DFT results

AuGaTe2 [I-42d, #122], in the AgGaTe2 lattice by r2SCAN -> mean distance to the nearest neighbour 2.694 Å, mean distance from the Au site to its 4 nearest neighbours 2.753 Å
Ga7P3AsSb3 [R3m], on the lattice of In7P3AsSb3 by r2SCAN -> mean distance to the nearest neighbour 2.609 Å, mean distance from the Ga site to its 4 nearest neighbours 2.694 Å
V2Si [I4/mcm, #140], in the Mo2Si lattice by r2SCAN -> mean distance to the nearest neighbour 2.518 Å, mean distance from the V site to its 15 nearest neighbours 2.912 Å
BaCu2SiS3Se [P1], on the lattice of BaCu2GeS3Se by r2SCAN -> mean distance to the nearest neighbour 2.340 Å, mean distance from the Si site to its 4 nearest neighbours 2.186 Å
ScRhPdCd [F-43m, #216], in the ScRhNiCd lattice by r2SCAN -> mean distance to the nearest neighbour 2.730 Å, mean distance from the Pd site to its 8 nearest neighbours 2.730 Å
SrPtCu [P-6m2, #187], in the SrPtZn lattice by r2SCAN -> mean distance to the nearest neighbour 2.779 Å, mean distance from the Cu site to its 3 nearest neighbours 2.511 Å
Pb3FeNb2O9 [P-3m1, #164], in the Ba3FeNb2O9 lattice by PBEsol -> mean distance to the nearest neighbour 2.161 Å, mean distance from the Pb site to its 12 nearest neighbours 2.870 Å
Mg2Pt [I4/mcm], on the lattice of Mg2Ni by r2SCAN -> mean distance to the nearest neighbour 2.644 Å, mean distance from the Pt site to its 10 nearest neighbours 2.644 Å